First-principles data

| compound | case | theory | remark | principal ²⁷Al hyperfine coupling of smallest magnitude [MHz] | principal ²⁷Al hyperfine coupling of second-largest magnitude [MHz] | principal ²⁷Al hyperfine coupling of largest magnitude [MHz] |
|---|---|---|---|---|---|---|
| AlN (aluminium nitride) | Be-C pair ($\mathrm{Be_{Al}}$–$\mathrm{C_{N}}$), charge +1, spin 1/2, about Cs symmetry, nucleus: Al with 4 N at 1.88 to 1.90 Å, 4.93 Å from the atom with the most spin, mean of 2 alike | hybrid DFT (HSE06) | this charge is never the stable one; the isotropic part lacks core polarization | 6.09 | 6.10 | 9.37 |